Calculated properties

formula & symmetry & system & functional & ⟨d$_{NN}$⟩ [Å] & average distance from the Ti site to its 6 nearest neighbors [Å] \\
\hline
Hf3TiN4 & Pm-3m & on the lattice of Hf3ZrN4 & GGA-PBE & 2.275 & 2.275 \\